Crystal & Symmetry & System & Method & Remark & Result \\
\hline
Pt(111) clean surface & - & reaction Cl* + SiMe3* → SiMe3Cl (ligand's removal by a reducing agent's fragment; following SiMe3Cl → SiMe3* + Cl*; the grafted Si is bonded to one Pt of the surface), 1.07 nm² supercell & transition-state theory on r2SCAN+rVV10 & not checked against measurements; its electronic state is in doubt & log10 of k in 1/s for the activated step at a temperature of 100 °C -7.6; log10 of k in 1/s for the activated step at a temperature of 200 °C -3.3; log10 of k in 1/s for the activated step at a temperature of 300 °C -0.5; log10 of k in 1/s for the activated step at a temperature of 400 °C 1.4 \\
InGaZnO4 (amorphous, quench rate = 270 K/ps) & - & O atom (bonded to 2 Ga and 1 Zn at 1.83 to 1.95 Å), defect-free quenched configuration #4 & r2SCAN with semicore states & such values missed their lab check; a learned potential made the glass & ¹⁷O C_Q 5.74 MHz \\
RuAl & Pm-3m & in shear on (001) along [100], other stresses relaxed & r²SCAN & - & initial shear modulus 134 GPa \\
a-Si3N4 with 4.3 NH2/nm² and 4.3 NH/nm² & - & reaction HCOOH → O2CH* + H* (by O-H scission, opening one of the surface's Si-N bonds), surface cell area 1.16 nm² & r2SCAN+rVV10 & its edge-sharing tetrahedra may be unusually reactive; one patch of a glass that a learned potential made; the slab has a lower form & d(H–N) of the new bond in the product 1.02 angstrom; d(O–Si) of the new bond in the product 1.71 angstrom \\
gas-phase reaction Sb(OiPr)3 → Sb(OH)(OiPr)2 + propene & - & - & transition-state theory on ωB97M-V//PBE0-D3(BJ) & not checked against measurements & lg(k∞/s⁻¹) at T = 200 °C -13.6; lg(k∞/s⁻¹) at T = 300 °C -8.9; lg(k∞/s⁻¹) at T = 400 °C -5.5 \\
Al(N(CH3)2)I2 adsorbed on Al-terminated γ-TiAl(110) & - & - & RPBE//rev-vdW-DF2 & the same calculation in rev-vdW-DF2 missed its lab check on binding energies; some starts fell apart, so it may be short-lived & ΔG of adsorption at 200 °C and a pressure of 10 Pa, harmonic adsorbate model 0.15 eV; ΔG of adsorption at 300 °C and a pressure of 10 Pa, harmonic adsorbate model 0.45 eV; ΔG of adsorption at 400 °C and a pressure of 10 Pa, harmonic adsorbate model 0.75 eV \\
vacancy-compensated Ba-doped Hf0.25Zr0.75O2 (monoclinic, P21/c) with 6.25% Ba on cation sites and 3.12% vacancies on O sites & - & σ = 0, single SQS configuration, Zr23Hf7Ba2O62 & r2SCAN+rVV10 & not checked against measurements & theoretical E_g (counting any defect levels) 4.24 eV \\
the gas-phase ion-pair formation e⁻ + Si2H3 → SiH2⁻ + SiH⁺ + e⁻ & - & parent molecule: disilenyl radical & ωB97M-V//ωB97X-D3(BJ) & not checked against measurements & reaction threshold energy from thermochemistry at 0 K 9.09 eV \\